Sc2AlBN4 in Pm; PET-OMat-S (machine-learned potential); volume 10.1 Å³/atom